Relaxed structures from a DFT study of cyclo[C(CHC)CCCHCH] adsorbed on Ru(10-15) precovered with 8.9 O per nm²

They can include metastable forms and reference structures, such as a clean host or a free molecule. Learned potentials proposed many of the starting structures, and made any amorphous part.

A slab (C7H3O12Ru80), relaxed in rev-vdW-DF2 with the first 40 atoms held:
102
Lattice="12.5651 0 0 -1.1695 10.7792 0 0 0 25" pbc="T T F"
Ru 6.883 0.747 6
Ru 6.591 3.442 6
Ru 6.299 6.136 6
Ru 6.006 8.831 6
Ru 0.308 0.034 6.134
Ru 0.016 2.728 6.134
Ru -0.276 5.423 6.134
Ru -0.569 8.118 6.134
Ru 4.544 1.856 6.803
Ru 4.252 4.551 6.803
Ru 3.96 7.246 6.803
Ru 3.667 9.941 6.803
Ru 10.535 1.143 6.937
Ru 10.242 3.838 6.937
Ru 9.95 6.533 6.937
Ru 9.657 9.227 6.937
Ru 2.498 0.271 7.607
Ru 2.205 2.966 7.607
Ru 1.913 5.661 7.607
Ru 1.621 8.355 7.607
Ru 8.196 2.252 7.741
Ru 7.903 4.947 7.741
Ru 7.611 7.642 7.741
Ru 7.318 10.337 7.741
Ru 0.159 1.381 8.411
Ru -0.134 4.075 8.411
Ru -0.426 6.77 8.411
Ru -0.718 9.465 8.411
Ru 6.149 0.667 8.544
Ru 5.857 3.362 8.544
Ru 5.564 6.057 8.544
Ru 5.272 8.752 8.544
Ru 10.385 2.49 9.214
Ru 10.092 5.185 9.214
Ru 9.8 7.88 9.214
Ru 9.508 10.574 9.214
Ru 3.81 1.777 9.348
Ru 3.518 4.471 9.348
Ru 3.225 7.166 9.348
Ru 2.933 9.861 9.348
Ru 8.326 0.916 10.011
Ru 8.051 3.579 10.049
Ru 7.728 6.295 9.986
Ru 7.461 8.991 10.029
Ru 1.2 5.583 10.145
Ru 0.886 8.277 10.116
Ru 1.797 0.194 10.17
Ru 1.488 2.89 10.153
Ru 6.02 1.983 10.803
Ru 5.683 4.69 10.811
Ru 5.107 10.108 10.784
Ru 11.984 1.326 10.917
Ru 11.688 4 10.912
Ru 11.398 6.724 10.928
Ru 5.415 7.417 10.857
Ru 11.072 9.377 10.934
Ru 3.61 3.128 11.606
Ru 3.347 5.788 11.606
Ru 3.091 8.529 11.635
Ru 3.951 0.41 11.7
Ru 9.36 5.086 11.748
Ru 9.077 7.816 11.711
Ru 8.819 10.497 11.738
Ru 9.712 2.458 11.897
Ru 1.714 1.544 12.376
Ru 1.44 4.272 12.393
Ru 1.047 6.915 12.399
Ru 0.67 9.645 12.45
Ru 7.624 0.775 12.609
Ru 7.259 3.473 12.581
Ru 6.934 6.171 12.563
Ru 6.834 8.818 12.659
O 9.54 0.954 13.238
Ru 11.942 2.712 13.19
Ru 11.602 5.371 13.237
Ru 11.017 10.752 13.158
O 1.978 8.436 13.268
Ru 4.475 10.004 13.316
Ru 5.161 1.896 13.362
C 10.024 3.93 13.357
Ru 4.771 4.59 13.444
C 8.755 6.525 13.405
Ru 4.649 7.268 13.377
Ru 11.177 8.08 13.451
C 8.398 7.94 13.701
O 0.622 1.468 14.04
O 7.055 2.095 14.009
O 6.683 4.79 13.98
O 0.439 4.171 14.097
O 0.051 6.83 14.126
O 6.359 10.15 14.052
O -0.357 9.592 14.227
C 9.722 6.073 14.437
O 4.387 3.041 14.588
C 10.046 4.681 14.603
O 4.152 8.688 14.598
O 4.206 5.959 14.665
C 9.317 8.371 14.757
C 10.086 7.263 15.219
H 9.234 9.323 15.283
H 10.375 4.274 15.563
H 10.705 7.252 16.116

A slab (C7H3O12Ru80), relaxed in rev-vdW-DF2 with the first 40 atoms held:
102
Lattice="12.5651 0 0 -1.1695 10.7792 0 0 0 25" pbc="T T F"
Ru 6.883 0.747 6
Ru 6.591 3.442 6
Ru 6.299 6.136 6
Ru 6.006 8.831 6
Ru 0.308 0.034 6.134
Ru 0.016 2.728 6.134
Ru -0.276 5.423 6.134
Ru -0.569 8.118 6.134
Ru 4.544 1.856 6.803
Ru 4.252 4.551 6.803
Ru 3.96 7.246 6.803
Ru 3.667 9.941 6.803
Ru 10.535 1.143 6.937
Ru 10.242 3.838 6.937
Ru 9.95 6.533 6.937
Ru 9.657 9.227 6.937
Ru 2.498 0.271 7.607
Ru 2.205 2.966 7.607
Ru 1.913 5.661 7.607
Ru 1.621 8.355 7.607
Ru 8.196 2.252 7.741
Ru 7.903 4.947 7.741
Ru 7.611 7.642 7.741
Ru 7.318 10.337 7.741
Ru 0.159 1.381 8.411
Ru -0.134 4.075 8.411
Ru -0.426 6.77 8.411
Ru -0.718 9.465 8.411
Ru 6.149 0.667 8.544
Ru 5.857 3.362 8.544
Ru 5.564 6.057 8.544
Ru 5.272 8.752 8.544
Ru 10.385 2.49 9.214
Ru 10.092 5.185 9.214
Ru 9.8 7.88 9.214
Ru 9.508 10.574 9.214
Ru 3.81 1.777 9.348
Ru 3.518 4.471 9.348
Ru 3.225 7.166 9.348
Ru 2.933 9.861 9.348
Ru 8.327 0.916 10.012
Ru 8.052 3.585 10.049
Ru 7.731 6.292 9.984
Ru 7.465 8.994 10.03
Ru 0.897 8.276 10.118
Ru 1.779 0.196 10.164
Ru 1.486 2.891 10.152
Ru 1.208 5.588 10.151
Ru 5.986 1.984 10.835
Ru 5.702 4.707 10.782
Ru 5.42 7.406 10.835
Ru 5.09 10.092 10.819
Ru 11.984 1.323 10.914
Ru 11.684 3.999 10.918
Ru 11.399 6.723 10.929
Ru 11.072 9.375 10.934
Ru 3.932 0.433 11.592
Ru 3.609 3.113 11.605
Ru 3.35 5.781 11.657
Ru 9.101 7.82 11.703
Ru 3.122 8.555 11.655
Ru 8.81 10.496 11.746
Ru 9.371 5.092 11.754
Ru 9.684 2.457 11.911
Ru 1.724 1.548 12.376
Ru 1.409 4.264 12.381
Ru 1.063 6.928 12.409
Ru 0.679 9.649 12.445
Ru 7.603 0.773 12.603
Ru 7.244 3.481 12.594
Ru 6.929 6.158 12.571
Ru 6.849 8.79 12.607
O 9.498 0.95 13.247
Ru 11.928 2.702 13.191
Ru 11.608 5.373 13.243
Ru 11.02 10.754 13.158
Ru 4.861 4.602 13.343
Ru 4.689 7.222 13.32
O 2 8.464 13.281
C 10.034 3.924 13.362
C 8.782 6.511 13.392
Ru 5.045 1.872 13.466
Ru 11.185 8.08 13.453
Ru 4.422 10.013 13.483
C 8.408 7.919 13.686
O 0.624 1.47 14.036
O 6.962 2.094 13.986
O 6.731 4.818 14.043
O 6.306 10.096 14
O 0.432 4.161 14.101
O 0.063 6.833 14.129
O -0.35 9.595 14.22
C 9.738 6.066 14.438
O 4.611 0.39 14.601
O 4.334 3.333 14.585
C 10.057 4.675 14.608
O 4.272 8.353 14.656
C 9.311 8.357 14.754
C 10.09 7.259 15.22
H 9.216 9.311 15.276
H 10.386 4.268 15.568
H 10.702 7.252 16.122

A slab (C7H3O12Ru80), relaxed in rev-vdW-DF2 with the first 40 atoms held:
102
Lattice="12.5651 0 0 -1.1695 10.7792 0 0 0 25" pbc="T T F"
Ru 6.883 0.747 6
Ru 6.591 3.442 6
Ru 6.299 6.136 6
Ru 6.006 8.831 6
Ru 0.308 0.034 6.134
Ru 0.016 2.728 6.134
Ru -0.276 5.423 6.134
Ru -0.569 8.118 6.134
Ru 4.544 1.856 6.803
Ru 4.252 4.551 6.803
Ru 3.96 7.246 6.803
Ru 3.667 9.941 6.803
Ru 10.535 1.143 6.937
Ru 10.242 3.838 6.937
Ru 9.95 6.533 6.937
Ru 9.657 9.227 6.937
Ru 2.498 0.271 7.607
Ru 2.205 2.966 7.607
Ru 1.913 5.661 7.607
Ru 1.621 8.355 7.607
Ru 8.196 2.252 7.741
Ru 7.903 4.947 7.741
Ru 7.611 7.642 7.741
Ru 7.318 10.337 7.741
Ru 0.159 1.381 8.411
Ru -0.134 4.075 8.411
Ru -0.426 6.77 8.411
Ru -0.718 9.465 8.411
Ru 6.149 0.667 8.544
Ru 5.857 3.362 8.544
Ru 5.564 6.057 8.544
Ru 5.272 8.752 8.544
Ru 10.385 2.49 9.214
Ru 10.092 5.185 9.214
Ru 9.8 7.88 9.214
Ru 9.508 10.574 9.214
Ru 3.81 1.777 9.348
Ru 3.518 4.471 9.348
Ru 3.225 7.166 9.348
Ru 2.933 9.861 9.348
Ru 8.328 0.9 9.982
Ru 8.051 3.612 10.044
Ru 7.771 6.274 10.035
Ru 7.47 8.968 10.022
Ru 1.755 0.202 10.106
Ru 1.482 2.895 10.149
Ru 1.181 5.583 10.147
Ru 0.904 8.286 10.154
Ru 5.969 2.023 10.8
Ru 5.687 4.705 10.787
Ru 5.423 7.388 10.81
Ru 5.097 10.055 10.8
Ru 11.985 1.318 10.93
Ru 11.669 4.009 10.907
Ru 11.428 6.702 10.922
Ru 11.088 9.396 10.927
Ru 3.982 0.426 11.625
Ru 3.646 3.17 11.609
Ru 3.337 5.801 11.613
Ru 3.079 8.522 11.606
Ru 9.636 2.369 11.748
Ru 8.778 10.466 11.779
Ru 9.436 5.05 11.91
Ru 9.076 7.813 11.872
Ru 1.189 6.987 12.343
Ru 1.647 1.586 12.389
Ru 1.439 4.25 12.393
Ru 0.748 9.624 12.444
Ru 7.488 0.763 12.457
Ru 6.632 8.859 12.498
Ru 7.353 3.353 12.579
Ru 6.941 6.185 12.564
Ru 11.86 2.779 13.211
Ru 11.693 5.439 13.208
Ru 11.315 8.102 13.186
O 2.917 0.33 13.295
Ru 5.264 1.946 13.347
O 8.776 6.394 13.253
Ru 10.968 10.765 13.274
C 9.317 0.922 13.421
Ru 4.881 4.599 13.423
Ru 4.672 7.294 13.351
C 9.485 9.252 13.37
Ru 4.482 10 13.371
O 10.354 4.129 13.644
C 8.545 2.156 13.801
O 6.801 4.725 13.939
O 0.116 6.909 13.997
O 0.523 1.542 14.06
O 0.473 4.197 14.123
O -0.284 9.542 14.197
C 9.892 0.4 14.675
O 5.379 0.562 14.692
O 4.612 3.15 14.664
O 4.362 5.98 14.677
O 4.532 8.657 14.714
C 9.364 9.924 14.657
C 8.75 2.309 15.229
H 9.726 9.465 15.582
C 9.541 1.297 15.733
H 8.296 3.117 15.803
H 9.813 1.163 16.779

A slab (C7H3O12Ru80), relaxed in rev-vdW-DF2 with the first 40 atoms held:
102
Lattice="12.5651 0 0 -1.1695 10.7792 0 0 0 25" pbc="T T F"
Ru 6.883 0.747 6
Ru 6.591 3.442 6
Ru 6.299 6.136 6
Ru 6.006 8.831 6
Ru 0.308 0.034 6.134
Ru 0.016 2.728 6.134
Ru -0.276 5.423 6.134
Ru -0.569 8.118 6.134
Ru 4.544 1.856 6.803
Ru 4.252 4.551 6.803
Ru 3.96 7.246 6.803
Ru 3.667 9.941 6.803
Ru 10.535 1.143 6.937
Ru 10.242 3.838 6.937
Ru 9.95 6.533 6.937
Ru 9.657 9.227 6.937
Ru 2.498 0.271 7.607
Ru 2.205 2.966 7.607
Ru 1.913 5.661 7.607
Ru 1.621 8.355 7.607
Ru 8.196 2.252 7.741
Ru 7.903 4.947 7.741
Ru 7.611 7.642 7.741
Ru 7.318 10.337 7.741
Ru 0.159 1.381 8.411
Ru -0.134 4.075 8.411
Ru -0.426 6.77 8.411
Ru -0.718 9.465 8.411
Ru 6.149 0.667 8.544
Ru 5.857 3.362 8.544
Ru 5.564 6.057 8.544
Ru 5.272 8.752 8.544
Ru 10.385 2.49 9.214
Ru 10.092 5.185 9.214
Ru 9.8 7.88 9.214
Ru 9.508 10.574 9.214
Ru 3.81 1.777 9.348
Ru 3.518 4.471 9.348
Ru 3.225 7.166 9.348
Ru 2.933 9.861 9.348
Ru 8.377 0.92 10.003
Ru 8.052 3.608 9.969
Ru 7.772 6.297 10.007
Ru 7.461 8.989 9.969
Ru 1.45 2.892 10.103
Ru 1.18 5.553 10.136
Ru 0.859 8.27 10.091
Ru 1.742 0.173 10.157
Ru 5.976 2.022 10.8
Ru 5.69 4.688 10.806
Ru 5.347 7.407 10.838
Ru 5.087 10.082 10.806
Ru 11.707 3.979 10.925
Ru 11.41 6.675 10.91
Ru 11.12 9.405 10.942
Ru 11.95 1.322 10.989
Ru 3.946 0.417 11.573
Ru 3.672 3.128 11.629
Ru 3.355 5.826 11.588
Ru 9.648 2.386 11.726
Ru 3.086 8.499 11.675
Ru 8.749 10.527 11.728
Ru 9.404 5.138 11.801
Ru 9.099 7.804 11.8
Ru 1.031 6.91 12.313
Ru 1.293 4.282 12.428
Ru 7.536 0.779 12.474
Ru 1.623 1.456 12.473
Ru 6.932 6.223 12.493
Ru 6.692 8.906 12.453
Ru 7.242 3.534 12.567
Ru 0.729 9.63 12.563
O 9.131 3.664 13.161
Ru 11.657 5.44 13.19
O 8.708 6.416 13.238
Ru 11.316 7.91 13.227
O 8.492 9.186 13.204
Ru 12.09 0.017 13.263
Ru 11.796 2.597 13.315
O 2.572 3.038 13.289
Ru 5.08 4.633 13.31
Ru 4.462 10.147 13.349
Ru 5.462 1.908 13.371
Ru 4.8 7.351 13.391
O 2 8.256 13.358
C 2.644 0.253 13.93
O 0.199 4.014 14.145
O 10.851 1.249 14.155
C -0.564 9.431 14.218
C 4.053 0.519 14.252
O 6.795 0.707 14.359
O 6.268 3.423 14.393
O 4.89 5.939 14.683
O 11.31 6.601 14.656
O 4.466 8.71 14.655
C 1.938 0.295 15.217
C -0.439 10.333 15.295
C 4.088 0.88 15.641
C 2.804 0.807 16.201
H 4.999 1.125 16.188
H -1.06 10.262 16.191
H 2.555 0.991 17.244

A slab (C7H3O12Ru80), relaxed in rev-vdW-DF2 with the first 40 atoms held:
102
Lattice="12.5651 0 0 -1.1695 10.7792 0 0 0 25" pbc="T T F"
Ru 6.883 0.747 6
Ru 6.591 3.442 6
Ru 6.299 6.136 6
Ru 6.006 8.831 6
Ru 0.308 0.034 6.134
Ru 0.016 2.728 6.134
Ru -0.276 5.423 6.134
Ru -0.569 8.118 6.134
Ru 4.544 1.856 6.803
Ru 4.252 4.551 6.803
Ru 3.96 7.246 6.803
Ru 3.667 9.941 6.803
Ru 10.535 1.143 6.937
Ru 10.242 3.838 6.937
Ru 9.95 6.533 6.937
Ru 9.657 9.227 6.937
Ru 2.498 0.271 7.607
Ru 2.205 2.966 7.607
Ru 1.913 5.661 7.607
Ru 1.621 8.355 7.607
Ru 8.196 2.252 7.741
Ru 7.903 4.947 7.741
Ru 7.611 7.642 7.741
Ru 7.318 10.337 7.741
Ru 0.159 1.381 8.411
Ru -0.134 4.075 8.411
Ru -0.426 6.77 8.411
Ru -0.718 9.465 8.411
Ru 6.149 0.667 8.544
Ru 5.857 3.362 8.544
Ru 5.564 6.057 8.544
Ru 5.272 8.752 8.544
Ru 10.385 2.49 9.214
Ru 10.092 5.185 9.214
Ru 9.8 7.88 9.214
Ru 9.508 10.574 9.214
Ru 3.81 1.777 9.348
Ru 3.518 4.471 9.348
Ru 3.225 7.166 9.348
Ru 2.933 9.861 9.348
Ru 8.358 0.903 10.018
Ru 8.047 3.605 10.023
Ru 7.766 6.29 9.987
Ru 7.474 8.993 10.037
Ru 1.74 0.185 10.113
Ru 1.449 2.91 10.123
Ru 0.853 8.255 10.103
Ru 1.191 5.586 10.17
Ru 5.967 2.015 10.817
Ru 5.673 4.699 10.769
Ru 5.407 7.402 10.809
Ru 5.103 10.081 10.805
Ru 11.946 1.304 10.932
Ru 11.628 3.989 10.903
Ru 11.37 6.684 10.903
Ru 11.079 9.375 10.958
Ru 3.982 0.419 11.618
Ru 3.658 3.104 11.649
Ru 3.364 5.814 11.634
Ru 3.076 8.497 11.619
Ru 9.283 5.096 11.747
Ru 9.648 2.422 11.776
Ru 9.075 7.778 11.757
Ru 8.782 10.506 11.804
Ru 1.565 1.523 12.408
Ru 1.281 4.304 12.424
Ru 0.979 6.938 12.406
Ru 0.685 9.643 12.428
Ru 7.313 3.461 12.504
Ru 6.985 6.24 12.623
Ru 6.855 8.946 12.631
Ru 7.68 0.831 12.754
Ru 11.887 2.569 13.239
Ru 5.118 4.683 13.322
Ru 11.455 5.367 13.269
Ru 4.782 7.274 13.331
Ru 11.226 8.165 13.275
O 1.989 8.371 13.312
Ru 4.554 10.021 13.348
Ru 10.923 10.762 13.297
C 2.801 0.297 13.389
Ru 5.325 1.801 13.406
O 8.665 2.445 13.542
C 2.784 2.739 13.547
O 8.123 7.649 13.509
O 7.87 10.37 13.583
C 2.833 4.17 13.712
O 9.649 5.161 13.66
O 0.14 4.143 14.141
O -0.127 6.845 14.131
O 6.058 6.055 14.407
C 3.632 0.711 14.515
O 6.609 0.706 14.479
O 11.557 1.34 14.598
C 3.57 2.131 14.635
O 4.432 8.614 14.613
O 10.657 9.302 14.6
C 3.612 4.456 14.894
H 3.968 0.026 15.301
C 4.156 3.205 15.382
H 3.6 5.383 15.469
H 4.78 3.106 16.27

A slab (C7H3O12Ru80), relaxed in rev-vdW-DF2 with the first 40 atoms held:
102
Lattice="12.5651 0 0 -1.1695 10.7792 0 0 0 25" pbc="T T F"
Ru 6.883 0.747 6
Ru 6.591 3.442 6
Ru 6.299 6.136 6
Ru 6.006 8.831 6
Ru 0.308 0.034 6.134
Ru 0.016 2.728 6.134
Ru -0.276 5.423 6.134
Ru -0.569 8.118 6.134
Ru 4.544 1.856 6.803
Ru 4.252 4.551 6.803
Ru 3.96 7.246 6.803
Ru 3.667 9.941 6.803
Ru 10.535 1.143 6.937
Ru 10.242 3.838 6.937
Ru 9.95 6.533 6.937
Ru 9.657 9.227 6.937
Ru 2.498 0.271 7.607
Ru 2.205 2.966 7.607
Ru 1.913 5.661 7.607
Ru 1.621 8.355 7.607
Ru 8.196 2.252 7.741
Ru 7.903 4.947 7.741
Ru 7.611 7.642 7.741
Ru 7.318 10.337 7.741
Ru 0.159 1.381 8.411
Ru -0.134 4.075 8.411
Ru -0.426 6.77 8.411
Ru -0.718 9.465 8.411
Ru 6.149 0.667 8.544
Ru 5.857 3.362 8.544
Ru 5.564 6.057 8.544
Ru 5.272 8.752 8.544
Ru 10.385 2.49 9.214
Ru 10.092 5.185 9.214
Ru 9.8 7.88 9.214
Ru 9.508 10.574 9.214
Ru 3.81 1.777 9.348
Ru 3.518 4.471 9.348
Ru 3.225 7.166 9.348
Ru 2.933 9.861 9.348
Ru 8.368 0.92 10.023
Ru 8.031 3.587 9.996
Ru 7.741 6.299 9.976
Ru 7.463 8.991 10.02
Ru 1.757 0.164 10.128
Ru 1.455 2.912 10.12
Ru 1.167 5.559 10.131
Ru 0.875 8.297 10.137
Ru 5.963 1.998 10.827
Ru 5.679 4.675 10.818
Ru 5.383 7.439 10.845
Ru 5.077 10.078 10.828
Ru 11.986 1.313 10.936
Ru 11.694 4.025 10.918
Ru 11.097 9.357 10.901
Ru 11.391 6.701 10.978
Ru 3.675 3.117 11.648
Ru 4.008 0.414 11.678
Ru 9.333 5.131 11.685
Ru 3.407 5.821 11.659
Ru 9.078 7.811 11.672
Ru 3.107 8.555 11.663
Ru 8.812 10.525 11.685
Ru 9.679 2.407 11.798
Ru 1.581 1.549 12.371
Ru 0.977 6.922 12.412
Ru 7.637 0.8 12.493
Ru 7.327 3.451 12.519
Ru 1.246 4.222 12.511
Ru 0.606 9.618 12.513
Ru 6.903 6.167 12.558
Ru 6.953 8.856 12.652
Ru 12.076 0.064 13.21
Ru 11.865 2.542 13.217
C 9.193 3.76 13.247
Ru 11.475 5.357 13.218
O 2.835 0.328 13.295
O 2.576 2.987 13.325
O 2.281 5.73 13.325
Ru 11.204 8.042 13.268
O 1.969 8.393 13.303
Ru 5.401 1.947 13.395
Ru 5.121 4.66 13.359
C 8.692 6.511 13.415
Ru 4.82 7.283 13.381
Ru 4.592 10.003 13.459
C 8.549 7.93 13.734
O 6.515 10.274 13.992
O 0.119 4.136 14.208
O -0.49 9.521 14.225
C 9.798 4.452 14.384
C 9.645 5.885 14.362
O 6.042 6.081 14.445
O 5.235 0.608 14.701
O 11.751 1.273 14.656
O 5.171 3.347 14.704
O 4.39 8.516 14.706
C 9.53 8.196 14.783
C 10.197 6.98 15.151
H 10.142 3.928 15.284
H 9.584 9.114 15.37
H 10.85 6.865 16.016

A slab (O12Ru80), relaxed in rev-vdW-DF2 with the first 40 atoms held:
92
Lattice="12.5651 0 0 -1.1695 10.7792 0 0 0 25" pbc="T T F"
Ru 6.883 0.747 6
Ru 6.591 3.442 6
Ru 6.299 6.136 6
Ru 6.006 8.831 6
Ru 0.308 0.034 6.134
Ru 0.016 2.728 6.134
Ru -0.276 5.423 6.134
Ru -0.569 8.118 6.134
Ru 4.544 1.856 6.803
Ru 4.252 4.551 6.803
Ru 3.96 7.246 6.803
Ru 3.667 9.941 6.803
Ru 10.535 1.143 6.937
Ru 10.242 3.838 6.937
Ru 9.95 6.533 6.937
Ru 9.657 9.227 6.937
Ru 2.498 0.271 7.607
Ru 2.205 2.966 7.607
Ru 1.913 5.661 7.607
Ru 1.621 8.355 7.607
Ru 8.196 2.252 7.741
Ru 7.903 4.947 7.741
Ru 7.611 7.642 7.741
Ru 7.318 10.337 7.741
Ru 0.159 1.381 8.411
Ru -0.134 4.075 8.411
Ru -0.426 6.77 8.411
Ru -0.718 9.465 8.411
Ru 6.149 0.667 8.544
Ru 5.857 3.362 8.544
Ru 5.564 6.057 8.544
Ru 5.272 8.752 8.544
Ru 10.385 2.49 9.214
Ru 10.092 5.185 9.214
Ru 9.8 7.88 9.214
Ru 9.508 10.574 9.214
Ru 3.81 1.777 9.348
Ru 3.518 4.471 9.348
Ru 3.225 7.166 9.348
Ru 2.933 9.861 9.348
Ru 8.356 0.909 10.011
Ru 8.056 3.603 9.991
Ru 7.768 6.3 9.98
Ru 7.477 8.987 9.99
Ru 1.749 0.16 10.132
Ru 1.448 2.91 10.125
Ru 1.169 5.552 10.127
Ru 0.876 8.301 10.134
Ru 5.698 4.715 10.813
Ru 5.409 7.404 10.822
Ru 5.083 10.093 10.834
Ru 11.997 1.303 10.934
Ru 5.978 2.006 10.858
Ru 11.666 4.008 10.906
Ru 11.384 6.681 10.92
Ru 11.09 9.367 10.902
Ru 4.015 0.414 11.693
Ru 9.642 2.414 11.71
Ru 3.686 3.129 11.669
Ru 9.325 5.119 11.709
Ru 3.412 5.812 11.683
Ru 9.033 7.783 11.722
Ru 3.1 8.543 11.673
Ru 8.792 10.497 11.676
Ru 1.578 1.542 12.375
Ru 7.37 3.466 12.447
Ru 0.955 6.912 12.393
Ru 7.686 0.919 12.504
Ru 1.193 4.192 12.53
Ru 7.028 6.263 12.546
Ru 6.846 8.877 12.477
Ru 0.586 9.624 12.517
Ru 11.441 5.397 13.127
Ru 11.165 7.947 13.131
Ru 12.024 0.056 13.205
Ru 11.765 2.532 13.207
O 2.821 0.316 13.306
O 2.559 2.988 13.323
Ru 5.197 4.717 13.349
O 2.236 5.711 13.317
O 1.938 8.378 13.292
Ru 5.413 1.969 13.399
Ru 4.852 7.27 13.356
Ru 4.54 10.017 13.466
O 6.499 10.248 13.85
O -0.055 4.18 14.184
O -0.636 9.379 14.177
O 6.199 6.144 14.389
O 11.653 1.263 14.634
O 5.218 0.624 14.7
O 5.26 3.39 14.678
O 4.368 8.512 14.658
